SevenNet-l3i5 (machine-learned potential) run on Sn3TiO8 in C222 finished: average volume per atom = 13.6 Å3/atom